Computed values

Compound	System	Functional	Remark	Result
amorphous Al2O3 with 7.2 OH per nm², carrying the product of O-H* + MoOCl4 → O-MoOCl3* + HCl	reaction MoOCl3* + H2 → MoHCl3(OH)*, 1.11 nm² cell, gas at 10 Pa	transition-state theory on ωB97M-V//r²SCAN+rVV10	not checked against measurements; one patch of a glass that a learned potential made; the slab has a lower form; with estimated vibrations	log10 of the rate constant of the reaction from the adsorbed state in s⁻¹ (250 °C) -8.3
bare (110) face of molybdenum	reaction Ru(EtCp)(NC4H4) → Ru(EtCp)* + NC4H4* (Ru(EtCp)(NC4H4) = (ethylcyclopentadienyl)(pyrrolyl)ruthenium), cell footprint 1.12 nm², gas pressure set to 10 Pa	transition-state theory on rev-vdW-DF2//r²SCAN+rVV10	this method missed its lab check on sticking probabilities; a higher saddle may lie on the way; the adsorbed molecule has a nearly broken bond	log10 of the rate constant of the reaction from the adsorbed state in s⁻¹ (250 °C) 9.1
amorphous HfO2 with 6.7 OH/nm²	reaction RuCp2 → Ru(C5H5)* + C5H5* (RuCp2 = bis(cyclopentadienyl)ruthenium), cell footprint 1.19 nm², gas pressure set to 10 Pa	transition-state theory on ωB97M-V//r²SCAN+rVV10	r2SCAN+rVV10 missed its lab check on sticking probabilities; a higher saddle may lie on the way; a lower path may exist; crowded by its periodic images; one patch of a glass that a learned potential made; the saddle covers only part of the step; the saddle may be that of another motion; with estimated vibrations	log10 of the rate constant of the reaction from the adsorbed state in s⁻¹ (250 °C) -15.6
bare (110) face of tungsten	reaction Si2Cl6 → Si2Cl5* + Cl* at a full inhibitor layer of (dimethylamino)trimethylsilane (bound by SiMe3(NMe2) → SiC5H14N* + ½ H2; 2.0 per nm²), cell footprint 1.48 nm², gas pressure set to 10 Pa	transition-state theory on rev-vdW-DF2//r²SCAN+rVV10	not checked against measurements; from a constrained structure, not a true saddle; the inhibitors move aside, over an unknown barrier; the rate leaves out the wait in a deeper state, so may be far too fast; the top may be a constrained point on the way into the layer; with estimated vibrations	log10 of the rate constant of the reaction from the adsorbed state in s⁻¹ (400 °C) 2.4
amorphous Si3N4 with 4.3×10¹⁴ cm⁻² NH2 and 4.3×10¹⁴ cm⁻² NH	reaction [CHO2]* + Ru(EtCp)2 → EtCp* + [CHO2]Ru(EtCp) (Ru(EtCp)2 = bis(ethylcyclopentadienyl)ruthenium) at a full inhibitor layer of HCOOH (bound by HCOOH + NH2* → CHO2* + NH3; 4.3 per nm²), less one molecule per cell,, cell footprint 1.16 nm², gas pressure set to 10 Pa	transition-state theory on optB88-vdW//r²SCAN+rVV10	not checked against measurements; a higher saddle may lie on the way; crowded by its periodic images; from a constrained structure, not a true saddle; its edge-sharing tetrahedra may be unusually reactive; one patch of a glass that a learned potential made; the slab has a lower form; with estimated vibrations	log10 of the rate constant of the reaction from the adsorbed state in s⁻¹ (250 °C) -26.3
amorphous SiO2 with 4.1 OH/nm²	reaction O-[C4H12NSi]* + MoOF4 → O-MoOF3* + [C4H12NSi]F at a full inhibitor layer of bis(dimethylamino)dimethylsilane (bound by SiMe2(NMe2)2 + H* → SiC4H12N* + C2H7N; 2.1 per nm²), cell footprint 1.45 nm², gas pressure set to 10 Pa	transition-state theory on optB88-vdW//r²SCAN+rVV10	not checked against measurements; one patch of a glass that a learned potential made; the slab has a lower form; with estimated vibrations	log10 of the rate constant of the reaction from the adsorbed state in s⁻¹ (400 °C) -1.9
bare (111) face of platinum	reaction HfCp2Cl2 → Hf(C5H5)2Cl* + Cl* (HfCp2Cl2 = dichlorobis(cyclopentadienyl)hafnium), cell footprint 1.07 nm², gas pressure set to 10 Pa	transition-state theory on rev-vdW-DF2//r²SCAN+rVV10	this method missed its lab check on sticking probabilities; a lower, reacted state exists; its electronic state is in doubt; the saddle covers only part of the step; the saddle may be that of another motion	log10 of the rate constant of the reaction from the adsorbed state in s⁻¹ (250 °C) 10.3
bare (0001) face of ruthenium	reaction [C5H14NSi]* + Ru(acac)2(CO)2 → acac* + [C5H14NSi]Ru(acac)(CO)2* (Ru(acac)2(CO)2 = bis(acetylacetonato)dicarbonylruthenium) at a full inhibitor layer of (dimethylamino)trimethylsilane (bound by SiMe3(NMe2) → SiC5H14N* + ½ H2; 1.9 per nm²), cell footprint 1.57 nm², gas pressure set to 10 Pa	transition-state theory on optB88-vdW//r²SCAN+rVV10	not checked against measurements; from a constrained structure, not a true saddle; with estimated vibrations	log10 of the rate constant of the reaction from the adsorbed state in s⁻¹ (250 °C) -28.3
disordered RuO2 on Ru(0001) with an OH density of 3.8 nm⁻² (ruthenium native-oxide model)	reaction O-[C3H9Si]* + Hf(NMe2)4 → O-Hf(NMe2)3* + [C3H9Si]NMe2 (Hf(NMe2)4 = tetrakis(dimethylamido)hafnium) at a full inhibitor layer of (dimethylamino)trimethylsilane (bound by SiMe3(NMe2) + H* → SiC3H9* + C2H7N; 2.5 per nm²), cell footprint 1.57 nm², gas pressure set to 10 Pa	transition-state theory on optB88-vdW//r²SCAN+rVV10	not checked against measurements; a structure isn't fully relaxed; an upper limit; from a constrained structure, not a true saddle; its electronic state is in doubt; one patch of a glass that a learned potential made; the true top may be higher; with estimated vibrations	log10 of the rate constant of the reaction from the adsorbed state in s⁻¹ (250 °C) -13.8
amorphous TiO2 with 4.1 OH/nm²	reaction O-H* + MoCl5 → O-MoCl4* + HCl at a full inhibitor layer of aniline (bound by aniline + OH* → C6H6N* + H2O; 2.7 per nm²), cell footprint 1.46 nm², gas pressure set to 10 Pa	transition-state theory on HSE06-D3(BJ)//r²SCAN+rVV10	not checked against measurements; from a constrained structure, not a true saddle; its electronic state is in doubt; one patch of a glass that a learned potential made; the products lie above the transition state; with estimated vibrations	log10 of the rate constant of the reaction from the adsorbed state in s⁻¹ (400 °C) 6.2
hydroxylated (-111) surface of monoclinic ZrO2, with 4.5 bridging OH groups per nm²	reaction Ru(tmm)(CO)3 → Ru(tmm)(CO)2* + CO (Ru(tmm)(CO)3 = tricarbonyl(trimethylenemethane)ruthenium) at a full inhibitor layer of acetylacetone (enol) (bound by Hacac + OH* → C5H7O2* + H2O; 3.0 per nm²), cell footprint 1.33 nm², gas pressure set to 10 Pa	transition-state theory on optB88-vdW//r²SCAN+rVV10	not checked against measurements; from a constrained structure, not a true saddle; with estimated vibrations	log10 of the rate constant of the reaction from the adsorbed state in s⁻¹ (250 °C) -25.4
clean TiN(100) surface	reaction TiCl4 → TiCl4* (between the inhibitors) at a full inhibitor layer of acetylacetone (enol) (bound by Hacac → C5H7O2* + ½ H2; 3.4 per nm²), less one molecule per cell,, cell footprint 1.78 nm², gas pressure set to 10 Pa	transition-state theory on optB88-vdW//r²SCAN+rVV10	not checked against measurements; from a constrained structure, not a true saddle; the adsorbed precursor is ionized, so this holds only at about one per cell; the top may be a constrained point on the way into the layer; with estimated vibrations	log10 of the rate constant of the reaction from the adsorbed state in s⁻¹ (250 °C) 10.8
model native oxide of W: a-WO3, 4.1 OH nm⁻²	reaction O-[C3H9Si]* + Hf(NMe2)4 → O-Hf(NMe2)3* + [C3H9Si]NMe2 (Hf(NMe2)4 = tetrakis(dimethylamido)hafnium) at a full inhibitor layer of (dimethylamino)trimethylsilane (bound by SiMe3(NMe2) + H* → SiC3H9* + C2H7N; 2.7 per nm²), less one molecule per cell,, cell footprint 1.46 nm², gas pressure set to 10 Pa	transition-state theory on optB88-vdW//r²SCAN+rVV10	not checked against measurements; from a constrained structure, not a true saddle; one patch of a glass that a learned potential made; the constraint may raise the top; with estimated vibrations	log10 of the rate constant of the reaction from the adsorbed state in s⁻¹ (250 °C) -15.5